According to LDA, the (010) facet of YO₂ [C2/m] (5.6 Å film) (remark: doubtful: it includes the strain energy of another functional's geometry) has a specific surface energy of 1.62 J/m2.